First-principles data

| Formula | Space group | Theory | Volume [Å³/atom] |
|---|---|---|---|
| PtCs₂Po₂ | Immm | r²SCAN+rVV10 | 39.9 |
| Y4As2TeSe | P2/m | r²SCAN+rVV10 | 25.4 |
| GaAu₆Mg₂ | P4₂/mnm | r²SCAN | 17.1 |
| SnLa₃O | C2/m | r²SCAN+rVV10 | 29.1 |
| Co₁₀GeB₃ | Fm3̄m | r²SCAN | 9.8 |
| Tl₃Na₂I₃Br₂ | I4/mmm | r²SCAN+rVV10 | 39.3 |
| InTl₂At₃ | Immm | r²SCAN+rVV10 | 43.4 |
| PbKRbS₂ | C2/m | r²SCAN+rVV10 | 37.6 |